Simulation summary

According to PBEsol ΔSCF on r2SCAN+rVV10 geometries, a Cl atom (bonded to Nb; Cl-Nb 2.26 Å) of intact adsorbed NbCl5 on amorphous SiO2 with 4.1 OH groups/nm² (coverage 0.69 per nm²) (remark: not checked against measurements; one small patch, and a learned potential made the glass; the surface is metastable, as it has a lower form) has a core-level Cl 2p3/2 binding-energy shift relative to Cl bonded to Nb in gaseous NbCl5, a mean over 5 such atoms of -0.84 eV.

At the PBEsol ΔSCF on r2SCAN+rVV10 geometries level, a Cl atom (bonded to 3 W of the surface) of the adsorbed product of the step MoO2Cl2 → MoO2Cl* + Cl* on 0.5 ML O(3-fold hollow)/W(110)-(2×1) (coverage 0.88 per nm²) (remark: not checked against measurements; the product may have lower forms) shows a Cl 2p3/2 BE shift (after adding the work function of the surface without adsorbates, reference: Cl attached to Mo in MoO2Cl2 vapor) of -2.14 eV.

According to r2SCAN ΔSCF on r2SCAN+rVV10 geometries, a Cl atom (bonded to Si of the surface) of reacted ClF3 (split into Cl (on Si), 2 × F (on Si) and Cl2FSi (with Cl2Si from the slab, with no bond to the surface)) on fully Cl-covered Si(111) (one terminal Cl per top Si) (coverage 0.87 per nm²) (remark: not checked against measurements; other products may be lower) has an E_B(Cl 2p3/2) − E_B(Cl 2p3/2 of Cl bonded to 3 F in gas-phase ClF3) of -8.36 eV, a Cl 2p3/2 binding-energy shift excluding final-state relaxation, relative to Cl coordinated to 3 F in gaseous ClF3 of -5.15 eV and a screening term in ΔE_B(Cl 2p3/2) relative to Cl bound to 3 F in ClF3(g) of -3.21 eV.

According to HSE06 ΔSCF on r2SCAN+rVV10 geometries, a Cl atom (bonded to Cl, and to Ga of the surface) of intact adsorbed Cl2 on bare GaAs (110) substrate (coverage 0.74 per nm²) (remark: not checked against measurements; at best metastable, as a reacted form is lower; less sure, as electrons probably drifted into a level that the hole pulls down) has a Cl 2p3/2 BE shift (reference: Cl attached to Cl in Cl2 vapor) of -3.87 eV.

According to HSE06 ΔSCF on r2SCAN+rVV10 geometries, a Cl atom (bonded to Mo, and to Zn of the surface) of intact adsorbed MoO2Cl2 on bare wurtzite ZnO(10-10) surface (coverage 0.75 per nm²) (remark: not checked against measurements; partly dissociated, with a bond stretched by over 18%; at best metastable, as a reacted form is lower) has a Cl 2p3/2 core-level shift (CLS) from the line of Cl bound to Mo in gas-phase MoO2Cl2 of -2.50 eV.

According to HSE06 ΔSCF on r2SCAN+rVV10 geometries, a Cl atom (bonded to Si; one of 2 alike) of intact adsorbed SiCl4 on hydroxylated anatase TiO2(001) surface (4.7 terminal OH/nm²) (coverage 0.78 per nm²) (remark: not checked against measurements; the real surface's full reconstruction is left out) has a Cl 2p3/2 core-level shift (CLS) from the line of Cl bound to Si in gas-phase SiCl4 of -1.60 eV.

At the HSE06 ΔSCF on r2SCAN+rVV10 geometries level, a Cl atom (bonded to La of the surface; accepting 3 H bonds from O) of reacted Cl2 (split into 2 × Cl (on La)) on hydroxylated (0001) surface of hexagonal La2O3 with 10.0 OH groups per nm² (coverage 0.83 per nm²) (remark: not checked against measurements; one of several forms of this termination; the surface is metastable, as it has a lower form; other products may be lower; a little less sure, as it converged slowly) shows a Cl 2p3/2 BE shift (reference: Cl attached to Cl in Cl2 vapor) of -6.89 eV.

According to r2SCAN ΔSCF on r2SCAN+rVV10 geometries, a Cl atom (bonded to Cl) of intact adsorbed Cl2 on amorphous HfO2 with 6.7 F per nm² (coverage 0.84 per nm²) (remark: not checked against measurements; one small patch, and a learned potential made the glass; the surface is metastable, as it has a lower form; less sure, as electrons probably drifted into a level that the hole pulls down) has a Cl 2p3/2 BE shift (reference: Cl attached to Cl in Cl2 vapor) of -1.44 eV and a screening contribution to the Cl 2p3/2 binding energy shift vs. Cl bonded to Cl in gaseous Cl2 of -2.51 eV.

According to RPBE ΔSCF on r2SCAN+rVV10 geometries, a Cl atom (bonded to Ta of the surface; one of 2 alike) of reacted SOCl2 (split into OS (on Ta) and 2 × Cl (on Ta)) on distorted cubic TaN(100) without adsorbates (coverage 0.65 per nm²) (remark: not checked against measurements; the thin slab distorts; the surface is metastable, as it has a lower form; the slab is probably too thin, so it may be 0.4 eV off; other products may be lower) has a Cl 2p3/2 BE shift (after adding the work function of the surface without adsorbates, reference: Cl attached to S in SOCl2 vapor) of -4.82 eV.

According to r2SCAN ΔSCF on r2SCAN+rVV10 geometries, a Cl atom (bonded to Mo, and to 2 Cu of the surface) of intact adsorbed MoO2Cl2 on bare Cu(100) (coverage 0.99 per nm²) (remark: not checked against measurements; at best metastable, as a reacted form is lower) has a Cl 2p3/2 BE shift (after adding the work function of the surface without adsorbates, reference: Cl attached to Mo in MoO2Cl2 vapor) of -3.55 eV, a Cl 2p3/2 BE shift, initial-state part (adsorbate-free surface WF added, reference: Cl bonded to Mo in gas-phase MoO2Cl2) of -0.71 eV and an electronic relaxation part of the work-function-corrected chlorine 2p3/2 XPS shift vs. Cl attached to Mo in MoO2Cl2 vapour (Φ of the adsorbate-free surface added) of -2.84 eV.

According to PBEsol ΔSCF on r2SCAN+rVV10 geometries, a Cl atom (bonded to Nb) of intact adsorbed NbCl5 on pristine iridium (111) substrate (coverage 0.98 per nm²) (remark: not checked against measurements; a charge-transfer final state, so the main line may lie higher) has a ΔE_B(Cl 2p3/2) + Φ(adsorbate-free surface), relative to the average over 5 Cl bonded to Nb in gaseous NbCl5 of -2.42 eV.

According to PBEsol ΔSCF on r2SCAN+rVV10 geometries, a Cl atom (bonded to Al, and to Ru of the surface; one of 2 alike) of intact adsorbed AlMeCl2 on Ru(0001) with a quarter monolayer of atomic oxygen adsorbed at hcp hollows in a (2×2) arrangement (coverage 0.99 per nm²) (remark: not checked against measurements) has a core-level Cl 2p3/2 binding-energy shift (relative to Cl bonded to Al in gaseous AlMeCl2, after adding the adsorbate-free surface's work function) of -1.77 eV.